With HISS + one-dimensional multiphonon theory with HSE06 coupling, we obtain for Cu on the Ti site in anatase (titanium dioxide) (spin magnetic moments of 2 and 1 μB in charge states -1 and -2, respectively) (remark: a lower electronic state was found; the host also self-traps holes; other routes probably dominate; such values missed their lab check badly, and real capture can be far faster) a direct multiphonon hole capture cross-section at room temperature, charge state -2 of 1.6e-19 cm².
Calculations on F in an interstitial position adjacent to F in an interstitial position in IGZO (P2/m) (ordered cations, spin moment of 1 μB in the -1 charge state and 0 μB in the -2 charge state, with the -2 state in a metastable geometry) with HSE06 + one-dimensional multiphonon theory (remark: one charge is never the lowest (negative U); other routes probably dominate; such values missed their lab check badly, and real capture can be far faster) yield a direct non-radiative multiphonon capture cross-section for electrons at room temperature, defect initially in charge state -1 of 5.2e-18 cm², a direct non-radiative multiphonon capture cross-section for electrons at 150 K, defect initially in charge state -1 of 2.6e-18 cm², a direct non-radiative multiphonon capture cross-section for electrons at 450 K, defect initially in charge state -1 of 6.3e-18 cm², an electron capture coefficient C<sub>n</sub> at room temperature by direct multiphonon capture, initial charge state -1 of 1.2e-10 cm³/s, a local Arrhenius activation energy of the electron-capture cross-section σ<sub>n</sub> at about 300 K, trap charge -1 before capture of 0.02 eV and a direct multiphonon hole capture cross-section at room temperature, charge state -2 of 5.1e-16 cm².
With r²SCAN + one-dimensional multiphonon theory with HSE06 coupling, we obtain for P on the N site adjacent to a N vacancy defect in hexagonal gallium nitride (spin magnetic moments of 0 and 1 μB in charge states +3 and +2, respectively) (remark: one charge is never the lowest (negative U); one charge would lose its carrier to a band; other routes probably dominate; such values missed their lab check badly, and real capture can be far faster) a direct non-radiative multiphonon capture cross-section for electrons at room temperature, defect initially in charge state +3 of 2e-20 cm².
Calculations on Mn on Al's site in alpha-Al2O3 (R-3c) (net spin 3 μB at charge +1 and 4 μB at charge 0) with HISS + one-dimensional multiphonon theory with HSE06 coupling (remark: a lower electronic state was found; the carrier changes its orbital on the way; depends on where the coupling is taken; such values missed their lab check badly, and real capture can be far faster) yield a direct multiphonon hole capture cross-section at room temperature, charge state 0 of 1.9e-20 cm².
Calculations on Co on the Ge site in rutile germanium dioxide (P4<sub>2</sub>/mnm) (spin magnetic moments of 1 and 0 μB in charge states 0 and -1, respectively) with HISS + one-dimensional multiphonon theory with HSE06 coupling (remark: other routes probably dominate; depends on where the coupling is taken; such values missed their lab check badly, and real capture can be far faster) yield a direct multiphonon hole capture cross-section at room temperature, charge state -1 of 3.5e-15 cm².
Calculations on C on the O site in hexagonal lanthanum oxide (total spin moment of 0 μB in the +4 charge state and 1 μB in the +3 charge state, with a metastable structure in the +4 charge state) with HISS + one-dimensional multiphonon theory with HSE06 coupling (remark: one charge is never the lowest (negative U); from an extrapolated curve; other routes probably dominate; such values missed their lab check badly, and real capture can be far faster) yield a direct non-radiative multiphonon capture cross-section for electrons at room temperature, defect initially in charge state +4 of 6.9e-19 cm².
Calculations on Ir on the Zn site in wurtzite zinc oxide (spin magnetic moments of 0 and 1 μB in charge states +3 and +2, respectively) with HISS + one-dimensional multiphonon theory with HSE06 coupling (remark: the carrier changes its orbital on the way; from an extrapolated curve; other routes probably dominate; such values missed their lab check badly, and real capture can be far faster) yield a direct non-radiative multiphonon capture cross-section for electrons at room temperature, defect initially in charge state +3 of 4.2e-18 cm².
With HSE06 + one-dimensional multiphonon theory, we obtain for a substitutional Sn dopant adjacent to N in an interstitial position in diamond cubic silicon (spin magnetic moments of 0 and 1 μB in charge states +1 and 0, respectively) (remark: other routes probably dominate; such values missed their lab check badly, and real capture can be far faster) a direct multiphonon hole capture cross-section at room temperature, charge state 0 of 1.8e-22 cm², a direct multiphonon hole capture cross-section at 450 K, charge state 0 of 7.1e-21 cm², a hole capture coefficient C<sub>p</sub> at room temperature by direct multiphonon capture, initial charge state 0 of 2.8e-15 cm³/s and an E<sub>a</sub>(σ<sub>p</sub>) near 300 K, q = 0 before capture of 0.24 eV.
With r²SCAN + one-dimensional multiphonon theory with HSE06 coupling, we obtain for a substitutional Cl dopant in cubic diamond (carbon) (spin magnetic moments of 3 and 2 μB in charge states 0 and -1, respectively) (remark: the spin is unsure; from an extrapolated curve; such values missed their lab check badly, and real capture can be far faster) a direct non-radiative multiphonon capture cross-section for electrons at room temperature, defect initially in charge state 0 of 6.5e-17 cm².
With HISS + one-dimensional multiphonon theory with HSE06 coupling, we obtain for As on the Si site adjacent to Zr on the Si site in alpha-quartz silica (spin magnetic moments of 0 and 1 μB in charge states +1 and 0, respectively) (remark: one charge is never the lowest (negative U); one vibration describes it poorly; such values missed their lab check badly, and real capture can be far faster) a direct multiphonon hole capture cross-section at room temperature, charge state 0 of 7.3e-21 cm².
Calculations on Os on the Ga site in beta-gallium oxide (at the Ga site with 6 O neighbors (average distance 2.00 Å), spin moment 3 μB in the +2 charge state and 2 μB in the +1 charge state) with HSE06 + one-dimensional multiphonon theory (remark: the host also self-traps holes; the repulsion is overstated; such values missed their lab check badly, and real capture can be far faster) yield a direct multiphonon hole capture cross-section at room temperature, charge state +1 of 3.8e-24 cm², a direct multiphonon hole capture cross-section at 450 K, charge state +1 of 5e-23 cm², a hole capture coefficient C<sub>p</sub> at room temperature by direct multiphonon capture, initial charge state +1 of 2.3e-17 cm³/s and an E<sub>a</sub>(σ<sub>p</sub>) near 300 K, q = +1 before capture of 0.16 eV.
Calculations on vanadium on the Al site in rhombohedral lanthanum aluminate (R-3c) (spin magnetic moments of 1 and 2 μB in charge states +1 and 0, respectively) with DD-r²SCAN + one-dimensional multiphonon theory with HSE06 coupling (remark: the carrier changes its orbital on the way; from an extrapolated curve; depends on where the coupling is taken; such values missed their lab check badly, and real capture can be far faster) yield a direct multiphonon hole capture cross-section at room temperature, charge state 0 of 7.7e-23 cm².
Calculations on Ni in an interstitial position in monoclinic hafnium oxide (spin magnetic moments of 0 and 1 μB in charge states +2 and +1, respectively) with HSE06 + one-dimensional multiphonon theory (remark: a lower electronic state was found; the host also self-traps holes; such values missed their lab check badly, and real capture can be far faster) yield a direct multiphonon hole capture cross-section at room temperature, charge state +1 of 9.3e-22 cm², a direct multiphonon hole capture cross-section at 150 K, charge state +1 of 2.8e-23 cm², a direct multiphonon hole capture cross-section at 450 K, charge state +1 of 1.1e-20 cm², a hole capture coefficient C<sub>p</sub> at room temperature by direct multiphonon capture, initial charge state +1 of 6.1e-15 cm³/s and an E<sub>a</sub>(σ<sub>p</sub>) near 300 K, q = +1 before capture of 0.15 eV.
Calculations on N on O's site in HfSiO4 (I41/amd) (net spin 1 μB at charge +2 and 0 μB at charge +1, in a metastable form at charge +1) with HISS + one-dimensional multiphonon theory with HSE06 coupling (remark: one charge is never the lowest (negative U); the same atoms are lower as another defect; such values missed their lab check badly, and real capture can be far faster) yield a direct multiphonon hole capture cross-section at room temperature, charge state +1 of 1.5e-19 cm².
With r²SCAN + one-dimensional multiphonon theory with HSE06 coupling, we obtain for Na on Al's site in wurtzite AlN (P63mc) (net spin 3 μB at charge +1 and 2 μB at charge 0) (remark: the spin is unsure; from an extrapolated curve; depends on where the coupling is taken; such values missed their lab check badly, and real capture can be far faster) a direct multiphonon hole capture cross-section at room temperature, charge state 0 of 1.6e-15 cm².
Calculations on C on the O site adjacent to H in an interstitial position in ordered Hf<sub>0.5</sub>Zr<sub>0.5</sub>O<sub>2</sub> (Pc) (at an O site coordinated by 2 Hf and 1 Zr (mean distance 2.11 Å), magnetic moment 1 μB in charge state 0 and 0 μB in charge state -1, metastable configuration in charge state -1) with DD-r²SCAN + one-dimensional multiphonon theory with HSE06 coupling (remark: one charge is never the lowest (negative U); the host also self-traps holes; from an extrapolated curve; other routes probably dominate; depends on where the coupling is taken; such values missed their lab check badly, and real capture can be far faster) yield a direct multiphonon hole capture cross-section at room temperature, charge state -1 of 1.2e-22 cm².
Calculations on C on the Si site adjacent to H in an interstitial position in zinc-blende Si<sub>0.5</sub>Ge<sub>0.5</sub> (chemically ordered alloy, total spin moment of 0 μ_B in the +1 charge state and 1 μ_B in the 0 charge state) with HISS + one-dimensional multiphonon theory with HSE06 coupling (remark: the same atoms are lower as another defect; such values missed their lab check badly, and real capture can be far faster) yield a direct multiphonon hole capture cross-section at room temperature, charge state 0 of 3.4e-15 cm².
Calculations on Si on the Y site in cubic yttrium oxide (Ia-3) (Y site with 6 O ligands, mean bond length 2.28 Å, net spin moment 0 μB when the charge is -1 and 1 μB when it is -2, metastable geometry at charge -1) with HISS + one-dimensional multiphonon theory with HSE06 coupling (remark: it has rearranged away from the named sites; other routes probably dominate; such values missed their lab check badly, and real capture can be far faster) yield a direct non-radiative multiphonon capture cross-section for electrons at room temperature, defect initially in charge state -1 of 6.8e-19 cm².
With DD-r²SCAN + one-dimensional multiphonon theory with HSE06 coupling, we obtain for a Ga antisite on the As site adjacent to an As vacancy defect in ZB gallium arsenide (total spin moment of 1 μB in the 0 charge state and 0 μB in the -1 charge state, with a metastable structure in the -1 charge state) (remark: from an extrapolated curve; other routes probably dominate; such values missed their lab check badly, and real capture can be far faster) a direct multiphonon hole capture cross-section at room temperature, charge state -1 of 1.7e-16 cm².
Calculations on a native O interstitial in rutile tin dioxide (spin magnetic moments of 1 and 0 μB in charge states +1 and 0, respectively) with HISS + one-dimensional multiphonon theory with HSE06 coupling (remark: other routes probably dominate; such values missed their lab check badly, and real capture can be far faster) yield a direct multiphonon hole capture cross-section at room temperature, charge state 0 of 8.5e-19 cm².
Calculations on an In vacancy defect adjacent to F in an interstitial position in bixbyite indium oxide (at the In site with 6 O neighbors (average distance 2.19 Å), spin moment 2 μB in the 0 charge state and 1 μB in the -1 charge state) with r²SCAN + one-dimensional multiphonon theory with HSE06 coupling (remark: the same atoms are lower as another defect; one charge is never the lowest (negative U); other routes probably dominate; such values missed their lab check badly, and real capture can be far faster) yield a direct non-radiative multiphonon capture cross-section for electrons at room temperature, defect initially in charge state 0 of 8.9e-20 cm².
With HSE06 + one-dimensional multiphonon theory, we obtain for Cl on the Se site in 2H-tungsten diselenide (P6<sub>3</sub>/mmc) (spin magnetic moments of 0 and 1 μB in charge states +1 and 0, respectively) (remark: such values missed their lab check badly, and real capture can be far faster) a direct multiphonon hole capture cross-section at room temperature, charge state 0 of 1.8e-24 cm², a direct multiphonon hole capture cross-section at 450 K, charge state 0 of 2.5e-22 cm² and a hole capture coefficient C<sub>p</sub> at room temperature by direct multiphonon capture, initial charge state 0 of 2.4e-17 cm³/s.
Calculations on a S vacancy defect in zinc-blende ZnS (F-43m) (spin magnetic moments of 1 and 0 μB in charge states -1 and -2, respectively) with HSE06 + one-dimensional multiphonon theory (remark: other routes probably dominate; such values missed their lab check badly, and real capture can be far faster) yield a direct non-radiative multiphonon capture cross-section for electrons at room temperature, defect initially in charge state -1 of 1.4e-20 cm², a direct non-radiative multiphonon capture cross-section for electrons at 150 K, defect initially in charge state -1 of 1.4e-21 cm², a direct non-radiative multiphonon capture cross-section for electrons at 450 K, defect initially in charge state -1 of 3.5e-20 cm², an electron capture coefficient C<sub>n</sub> at room temperature by direct multiphonon capture, initial charge state -1 of 3.8e-13 cm³/s and a local Arrhenius activation energy of the electron-capture cross-section σ<sub>n</sub> at about 300 K, trap charge -1 before capture of 0.07 eV.
Calculations on F on the O site in zircon (ZrSiO<sub>4</sub>) (total spin moment of 1 μB in the 0 charge state and 0 μB in the -1 charge state, with a metastable structure in the 0 charge state) with r²SCAN + one-dimensional multiphonon theory with HSE06 coupling (remark: one charge is never the lowest (negative U); near or past the s-wave limit, so it only shows fast capture; such values missed their lab check badly, and real capture can be far faster) yield a direct non-radiative multiphonon capture cross-section for electrons at room temperature, defect initially in charge state 0 of 1.8e-14 cm².
With HSE06 + one-dimensional multiphonon theory, we obtain for interstitial Ru in 4H-SiC (P63mc) (net spin 1 μB at charge -1 and 0 μB at charge -2) (remark: the carrier changes its orbital on the way; such values missed their lab check badly, and real capture can be far faster) a direct non-radiative multiphonon capture cross-section for electrons at room temperature, defect initially in charge state -1 of 1e-16 cm², a direct non-radiative multiphonon capture cross-section for electrons at 150 K, defect initially in charge state -1 of 2.7e-17 cm², a direct non-radiative multiphonon capture cross-section for electrons at 450 K, defect initially in charge state -1 of 1.8e-16 cm², an electron capture coefficient C<sub>n</sub> at room temperature by direct multiphonon capture, initial charge state -1 of 2e-09 cm³/s and a local Arrhenius activation energy of the electron-capture cross-section σ<sub>n</sub> at about 300 K, trap charge -1 before capture of 0.04 eV.
Calculations on P on Se's site in zinc-blende ZnSe (F-43m) (net spin 0 μB at charge +1 and 1 μB at charge 0) with HSE06 + one-dimensional multiphonon theory (remark: one vibration describes it poorly; from an extrapolated curve; such values missed their lab check badly, and real capture can be far faster) yield a direct multiphonon hole capture cross-section at room temperature, charge state 0 of 4.3e-20 cm², a direct multiphonon hole capture cross-section at 450 K, charge state 0 of 5.3e-18 cm², a hole capture coefficient C<sub>p</sub> at room temperature by direct multiphonon capture, initial charge state 0 of 5.3e-13 cm³/s and an E<sub>a</sub>(σ<sub>p</sub>) near 300 K, q = 0 before capture of 0.38 eV.
Calculations on a Si vacancy defect adjacent to H in an interstitial position in β-silicon nitride (spin magnetic moments of 1 and 0 μB in charge states 0 and -1, respectively) with HISS + one-dimensional multiphonon theory with HSE06 coupling (remark: from an extrapolated curve; near or past the s-wave limit, so it only shows fast capture; such values missed their lab check badly, and real capture can be far faster) yield a direct multiphonon hole capture cross-section at room temperature, charge state -1 of 5.3e-14 cm².
With DD-r²SCAN + one-dimensional multiphonon theory with HSE06 coupling, we obtain for Cu on the Zr site in m-zirconia (spin magnetic moments of 1 and 0 μB in charge states -2 and -3, respectively) (remark: such values missed their lab check badly, and real capture can be far faster) a direct non-radiative multiphonon capture cross-section for electrons at room temperature, defect initially in charge state -2 of 1.1e-19 cm².
Calculations on Ga on the Mg site in magnesium oxide (Fm-3m) (spin magnetic moments of 0 and 1 μB in charge states +1 and 0, respectively) with r²SCAN + one-dimensional multiphonon theory with HSE06 coupling (remark: one charge is never the lowest (negative U); from an extrapolated curve; near or past the s-wave limit, so it only shows fast capture; such values missed their lab check badly, and real capture can be far faster) yield a direct non-radiative multiphonon capture cross-section for electrons at room temperature, defect initially in charge state +1 of 1.4e-13 cm².
With HSE06 + one-dimensional multiphonon theory, we obtain for a native N interstitial in zinc-blende boron nitride (spin magnetic moments of 1 and 0 μB in charge states 0 and -1, respectively) (remark: the carrier changes its orbital on the way; from an extrapolated curve; other routes probably dominate; such values missed their lab check badly, and real capture can be far faster) a direct multiphonon hole capture cross-section at room temperature, charge state -1 of 1.9e-22 cm², a direct multiphonon hole capture cross-section at 150 K, charge state -1 of 3.1e-22 cm², a direct multiphonon hole capture cross-section at 450 K, charge state -1 of 2.3e-22 cm², a hole capture coefficient C<sub>p</sub> at room temperature by direct multiphonon capture, initial charge state -1 of 2.1e-15 cm³/s and an E<sub>a</sub>(σ<sub>p</sub>) near 300 K, q = -1 before capture of -0.01 eV.
Calculations on an O vacancy defect in wurtzite beryllium oxide (P6<sub>3</sub>mc) (spin magnetic moments of 1 and 0 μB in charge states -1 and -2, respectively) with HISS + one-dimensional multiphonon theory with HSE06 coupling (remark: one charge is never the lowest (negative U); such values missed their lab check badly, and real capture can be far faster) yield a direct non-radiative multiphonon capture cross-section for electrons at room temperature, defect initially in charge state -1 of 6.6e-19 cm².